Simulation summary

When the gas-phase dissociative electron attachment e⁻ + WCl2Br → WCl2⁻ + Br is calculated with PBE0-D3(BJ)//ωB97X-D3(BJ) (remark: not checked against measurements; includes a large, rough spin-orbit shift; a ground state's spin is unsure), the thermochemical threshold energy at 0 K is 2.04 eV.
When the dissociation of gas-phase ZnCl₂(NH₃) on electron capture into neutral Cl and a loose fragment complex of overall formula ZnCl(NH₃)⁻ is calculated with B2GP-PLYP-D3(BJ)//ωB97X-D3(BJ) (remark: not checked against measurements), the thermochemical threshold energy at 0 K is 2.83 eV.
When the gas-phase dissociative electron attachment e⁻ + GeMe3(CH2tBu) → GeMe3⁻ + CH2tBu is calculated with r2SCAN-D4//ωB97X-D3(BJ) (remark: not checked against measurements), the thermochemical threshold energy at 0 K is 1.87 eV.
We ran B2GP-PLYP-D3(BJ)//ωB97X-D3(BJ) on the gas-phase dissociative ionization e⁻ + OiPr → iPr + O⁺ + 2 e⁻ (parent molecule: isopropoxyl radical) (remark: not checked against measurements) and found that its thermochemical threshold energy at 0 K is 17.44 eV.
When the electron-induced loss of a singly charged chlorine cation from gas-phase SiClBr₂ leaving neutral SiBr₂ and 2 free electrons is calculated with CCSD(T)//ωB97X-D3(BJ) (remark: not checked against measurements), the thermochemical threshold energy at 0 K is 15.70 eV.
We ran ωB97M-V//ωB97X-D3(BJ) on the capture of a free electron by vapor-phase IrH(PF₃)₃ with dissociation to IrH(PF₃)₂⁻ + PF₃ (remark: not checked against measurements) and found that its thermochemical threshold energy at 0 K is 0.05 eV.
We ran B2GP-PLYP-D3(BJ)//ωB97X-D3(BJ) on the gas-phase dissociative electron attachment e⁻ + IrBr(CO)2 → Ir(CO)2 + Br⁻ (remark: not checked against measurements) and found that its thermochemical threshold energy at 0 K is 0.26 eV.
We ran B2GP-PLYP-D3(BJ)//ωB97X-D3(BJ) on the gas-phase dissociative electron attachment e⁻ + AuMe2(PMe3) → AuMe2⁻ + PMe3 (remark: not checked against measurements) and found that its thermochemical threshold energy at 0 K is -1.43 eV.
When the gas-phase dissociative ionization e⁻ + InH(OtBu) → In(OtBu)⁺ + H + 2 e⁻ is calculated with CCSD(T)//ωB97X-D3(BJ) (remark: not checked against measurements), the thermochemical threshold energy at 0 K is 9.12 eV.
When the gas-phase dissociative ionization e⁻ + InMeEt → InMe⁺ + C2H5 + 2 e⁻ is calculated with PBE0-D3(BJ)//ωB97X-D3(BJ) (remark: not checked against measurements), the thermochemical threshold energy at 0 K is 8.17 eV.
When the reaction Ni(CO)₂(N₂)(g) + e⁻ → Ni(CO)(N₂)(g) + CO⁺(g) + 2e⁻ is calculated with B2GP-PLYP-D3(BJ)//ωB97X-D3(BJ) (remark: not checked against measurements), the thermochemical threshold energy at 0 K is 15.73 eV.
We ran CCSD(T)//ωB97X-D3(BJ) on the electron-impact fragmentation of WFCl gas into the cation WF⁺ and the atomic anion Cl⁻ (remark: not checked against measurements; a ground state's spin is unsure) and found that its thermochemical threshold energy at 0 K is 9.30 eV.